{"compound": "SnS-type monolayer Ge₂SSe with Ge and S in the upper half and Ge and Se in the lower half", "system": "structural relaxation initialized in a polar state", "method": "r2SCAN+rVV10", "remark": "not checked against measurements; another form is lower than the polar one", "smallest Ge-S separation for Ge atoms having 5 neighbors [angstrom]": 2.40, "longest Ge-S distance for 5-coordinate Ge [angstrom]": 3.56, "smallest Ge-Se separation for Ge atoms having 5 neighbors [angstrom]": 2.53, "longest Ge-Se distance for 5-coordinate Ge [angstrom]": 3.42}